First-principles data

We ran DFT-r2SCAN on LaBiIn2O6 (space group Pmn21, no. 31) and found that its energy of mixing ΔE_mix (reference states: BiInO3 and LaInO3, both in space group Pnma) is 5.195 meV atom⁻¹.